Computed values

formula; symmetry; case; method; remark; highest Γ-point phonon frequency [cm^-1]
GaNaO2; #166; -; vdW-DF3-opt2; "doubtful; without LO-TO splitting"; 550
Ca6Te2Se3; #12; -; DFT-HSE06; without LO-TO splitting; 236
ZnAu3; #123; -; HSE12; without LO-TO splitting; 170
Ge4SnSSe4; #160; -; DFT-PBEsol; without LO-TO splitting; 229
CuNa4KO2Se; #123; -1.5% strain applied along the [001] axis; DFT-PBEsol; without LO-TO splitting; 673
Ta2Nb; I4/mmm; -; PET-OMAD-S (machine-learned potential); without LO-TO splitting; 165
NaMgPO4; I-4; at 20 GPa; PET-OMat-S (machine-learned potential); without LO-TO splitting; 1085
RhPt; Pm-3m; -; DFT (LDA); without LO-TO splitting; 179